Calculated properties

Q: What does PET-MAD-S 1.6 (machine-learned potential) give for Ta3Y2S6 [R32]?
A: The bulk modulus is 112 GPa.

Task: estimate the DFT (PBEsol) result for BaHfNb2O8 [P-3m1].
Answer: bulk modulus 67 GPa

Q: What does PET-OMat-S (machine-learned potential) give for EuRu2SiP [I4mm]?
A: The bulk modulus is 105 GPa.

Task: estimate the r2SCAN meta-GGA result for MgLi2SiTe4 [I-42m].
Answer: bulk modulus 29 GPa

Task: estimate the DFT (PBEsol) result for Sc2CdGa2 [P4/mbm].
Answer: bulk modulus 83 GPa

Q: What does HSE06 hybrid DFT give for MgYRh2Si2 [P-3m1]?
A: The bulk modulus is 122 GPa.

Q: What does PET-OMAD-S (machine-learned potential) give for MgScInAl [Pmmm]?
A: The bulk modulus is 62 GPa.

Task: estimate the r2SCAN meta-GGA result for GaMnIr2 [P4/mmm].
Answer: bulk modulus 239 GPa